RPBE//r2SCAN+rVV10 gives the reaction Sn* + F* + CH3OH(g) → Sn(OCH3)* + HF(g) at a top Sn atom (originally bonded to 5 O and 1 F) on fluorinated rutile SnO<sub>2</sub>(110) surface with F coverage of 9.3 nm⁻² (1.29 nm² cell) (remark: not checked against measurements; a state may be metastable; its electronic state is in doubt; sensitive to the slab's thickness) a reaction energy of the ligand's uptake of 0.46 eV.
rev-vdW-DF2//r2SCAN+rVV10 predicts that the reaction Ga* + F* + Hhfac(g) → Ga(hfac)* + HF(g) at a top Ga atom (originally bonded to 3 F and 2 O) on fluorinated β-Ga2O3(010), with 11.6 F per nm² (1.37 nm² cell) (remark: not checked against measurements; a state may be metastable; the surface is metastable, as it has a lower form) has a reaction energy of the ligand's uptake of -0.43 eV.
ωB97M-V//r2SCAN+rVV10 gives the reaction Al* + F* + Sn(acac)2(g) → Al(acac)* + SnF(acac)(g) at a top Al atom (originally bonded to 3 F and 3 O) on fluorinated (0001)-oriented alpha-phase Al<sub>2</sub>O<sub>3</sub>, fluorine areal density 10.2×10¹⁴ cm⁻² (in a rebuilt form of the surface, 1.37 nm² cell) (remark: not checked against measurements; the starting site has a lower form; the surface has many rebuilt forms, and lower ones may exist) a reaction energy of the ligand's uptake of -1.92 eV.
HSE06-D3(BJ)//r2SCAN+rVV10 predicts that the reaction Zn(CO)* + CO(g) → Zn(CO)2* at a top Zn atom (originally bonded to 4 F and 1 O) on fluorinated wurtzite ZnO(10-10) with 11.9 F/nm² (1.34 nm² cell) (remark: not checked against measurements; a state may be metastable; the surface is metastable, as it has a lower form) has a reaction energy of the ligand's uptake of -0.34 eV.
HSE06-D3(BJ)//r2SCAN+rVV10 gives the reaction AlI2* + F* + HI(g) → AlI3* + HF(g) at the added Al atom (originally bonded to 5 F) on α-AlF3(01-12) with one added AlF3 unit (1.92 nm² cell) (remark: not checked against measurements; a state may be metastable) a reaction energy of the ligand's uptake of 0.31 eV.
rev-vdW-DF2//r2SCAN+rVV10 gives the reaction Hf(Me2amd)2* + H(Me2amd)(g) → Hf(Me2amd)3* + H* (on O) (Me2amd = N,N'-dimethylacetamidinate) at a top Hf atom (originally bonded to 5 O) on clean surface of amorphous HfO<sub>2</sub> (1.19 nm² cell) (remark: not checked against measurements; a state may be metastable; crowded by its periodic images; one patch of a glass that a learned potential made; the last uptake includes an O atom's return to its site) a reaction energy of the ligand's uptake of -0.98 eV.
RPBE//r2SCAN+rVV10 predicts that the reaction Ti(hfac)2* + F* + Hhfac(g) → Ti(hfac)3* + HF(g) at a top Ti atom (originally bonded to 4 O and 2 F) on fluorinated anatase TiO2(101), with 10.3 F per nm² (1.16 nm² cell) (remark: not checked against measurements; a state may be metastable; crowded by its periodic images; the last uptake includes an O atom's return to its site) has a reaction energy of the ligand's uptake of 1.63 eV.
r2SCAN+rVV10 gives the reaction In(SCH3)2* + CH3SH(g) → In(SCH3)3* + H* (on O) at a top In atom (originally bonded to 5 O) on bare bixbyite In2O3(111) (1.78 nm² cell) (remark: not checked against measurements; a state may be metastable) a reaction energy of the ligand's uptake of -1.20 eV.